compound	symmetry	case	method	result
Si3CGe2	P3m1, #156	C_Si^{0} defect (next to 4 Ge), 24-atom cell	GFN1-xTB (tight binding)	density of states within about 0.4 eV of the Fermi level 0.117 states/eV per atom
Hf2InYO7	C2, #5	-	SevenNet-0 (machine-learned potential)	formation energy -3.05 eV/atom